Computed values

We ran SCAN on ZrFeRhGa in F4̄3m, #216 (under an applied pressure of 3 GPa) and found that its volume is 14.3 Å3/atom. We ran hybrid DFT (HSE06) on SrPtCuZn in R3m, #160 and found that its volume is 21.9 Å3/atom. When Na₂YAsO₄ in P2/m, #10 is calculated with WC, the volume is 13.0 Å3/atom. When Hf₂Ta₃Rh in R3̄m, #166 is calculated with DFT (r2SCAN), the volume is 18.9 Å3/atom. When LiInAs in P3̄m1, #164 is calculated with SCAN+rVV10 (remark: doubtful: the cell isn't fully relaxed), the volume is 22.4 Å3/atom. We ran DFT (r2SCAN) on Zr₅GeTa₂C₂ in I4/mmm, #139 and found that its volume is 18.0 Å3/atom. We ran rSCAN on MgAs₂ in I4₁22, #98 and found that its volume is 24.1 Å3/atom. When LaRhNiGa2 in I-4m2 is calculated with TM, the volume is 17.9 Å3/atom. We ran PET-MAD-S 1.6 (machine-learned potential) on zinc-blende BeTe (under uniaxial strain of +0.5% in the [001] direction) and found that its volume is 22.7 Å3/atom. When Hf₂Ir in I4/mmm, #139 is calculated with AM05, the volume is 18.2 Å3/atom. We ran DFT (r2SCAN) on Cs₃WO₃F₃ in R3, #146 and found that its volume is 21.6 Å3/atom. We ran BEEF-vdW on Mg₄PtAgGe₂ in P6̄m2, #187 and found that its volume is 19.5 Å3/atom. We ran DFT (LDA) on Ag₂Zn₂AlGaTe₆ in P1, #1 and found that its volume is 28.7 Å3/atom. We ran DFT (r2SCAN) on TiGaSi in Cmcm (-2.4% biaxial strain in the (001) plane) and found that its volume is 14.4 Å3/atom. We ran WC on Sr₄NiPtCu₂P₄ in Imm2, #44 (under biaxial strain of +2% in the (001) plane) and found that its volume is 20.9 Å3/atom. We ran DFT (PBEsol) on Rb₂PdH₆ in Fm3̄m, #225 and found that its volume is 16.7 Å3/atom. When HOF in P2₁2₁2₁, #19 (under an applied pressure of 2 GPa) is calculated with HSE06+D3, the volume is 8.9 Å3/atom. We ran MACE-MPA-0 (machine-learned potential) on Zr₃ZnGa₃Ge₂ in P6̄2m, #189 and found that its volume is 17.7 Å3/atom. We ran DFT (LDA) on In₂SeS in R3m, #160 and found that its volume is 23.2 Å3/atom. When HfRu2Sb2 in I4/mmm is calculated with DFT (r2SCAN), the volume is 19.7 Å3/atom. When YRu₂P₂ in I4/mmm, #139 is calculated with r2SCAN+rVV10, the volume is 15.4 Å3/atom. We ran r2SCAN+rVV10 on MgZrCo in Cmcm (at 9 GPa) and found that its volume is 16.6 Å3/atom. We ran HSEsol on MgCdZnS3 in R3m and found that its volume is 22.0 Å3/atom. We ran r2SCAN+SOC on MgCdTe₂ in Pmn2₁, #31 and found that its volume is 34.5 Å3/atom. We ran PET-OMat-S (machine-learned potential) on AgAlSiSe₄ in I4̄, #82 and found that its volume is 25.5 Å3/atom. When HfZrO4 in I41/a is calculated with DFT (PBEsol), the volume is 10.9 Å3/atom. When Ba2OsH6 in Fm-3m is calculated with hybrid DFT (HSE06), the volume is 14.4 Å3/atom. We ran HISS+SOC on InGa₅B₂Sb₈ in R3m, #160 and found that its volume is 26.3 Å3/atom. When AgCuCdSiTe₄ in I4̄, #82 is calculated with DFT (r2SCAN), the volume is 29.7 Å3/atom. When SrVNO₂ in P4mm, #99 is calculated with DFT (PBEsol), the volume is 12.2 Å3/atom. We ran PET-MAD-S 1.6 (machine-learned potential) on AgTi₅ in P6̄m2, #187 and found that its volume is 17.3 Å3/atom. We ran PET-OMat-S (machine-learned potential) on TiCo₅ in P6̄2m, #189 and found that its volume is 11.4 Å3/atom.